Computed values

Calculations on CdZnCl₂Br₂ in #8 (+3% biaxial strain in (100), no Poisson relaxation) with DFT (LDA) (remark: doubtful) yield a hole mass (harmonic mean over directions) of 1.512 m_e.

Calculations on HfZr3O8 in P-4m2 with DFT-PBE (remark: doubtful) yield a hole mass (harmonic mean over directions) of 1.550 m_e.

With GLLB-SC, we obtain for tetragonal BaO₂ in #139 a hole mass (harmonic mean over directions) of 3.771 m_e.

Calculations on BiAlO₃ in #160 with AM05 yield a hole mass (harmonic mean over directions) of 1.361 m_e.

Calculations on cinnabar (HgS) in P3221 (-1% biaxial strain in the (0001) plane) with DFT (LDA) yield a hole mass (harmonic mean over directions) of 0.595 m_e, an energy relative to the unstrained cell of 0.999 meV/atom and a mean in-plane stress, positive in tension of -0.573 GPa.

With DFT-PBEsol, we obtain for MgZnSi₂O₆ in #8 (-1% uniaxial deformation along [010]) (remark: doubtful) a hole mass (harmonic mean over directions) of 1.984 m_e.

Calculations on LiC in #71 with GLLB-SC (remark: doubtful) yield a hole mass (harmonic mean over directions) of 2.408 m_e.

With PBE+D3(BJ), we obtain for InGa₃Se₂S₂ in #156 a hole mass (harmonic mean over directions) of 0.251 m_e.

Calculations on BaSrZrTiO₆ in #25 (-2.4% uniaxial deformation along [001]) with DFT-PBEsol (remark: doubtful: the result may have an error that comes from the set-up or the analysis) yield a hole mass (harmonic mean over directions) of 1.233 m_e.

With DFT-PBE, we obtain for BaTi2O5 in C2/m (+3% biaxial strain in the (001) plane, other dimensions held) a hole mass (harmonic mean over directions) of 3.431 m_e and a mean in-plane stress, positive in tension of 8.864 GPa.

Calculations on Sc₂YAlO₆ in #187 with DFT (LDA) (remark: doubtful) yield a hole mass (harmonic mean over directions) of 2.528 m_e.

With PBE+D3(BJ), we obtain for ZnSnO₃ in #161 (ε_biax = +3% in the (0001) plane) (remark: doubtful) a hole mass (harmonic mean over directions) of 2.240 m_e.

With DFT-PBEsol, we obtain for La₂ScInO₆ in #225 (remark: doubtful) a hole mass (harmonic mean over directions) of 0.787 m_e.

With DFT (LDA), we obtain for ordered Hf₀.₅Zr₀.₅O₂ in #115 (ε_biax = -1.6% in the (001) plane) (remark: doubtful) a hole mass (harmonic mean over directions) of 1.200 m_e.

With DFT-PBEsol, we obtain for a freestanding sheet of InGa₅Te₆ a hole mass (harmonic mean over directions) of 0.351 m_e.

Calculations on RbMgBO₃ in #194 with DFT (LDA) yield a hole mass (harmonic mean over directions) of 1.354 m_e.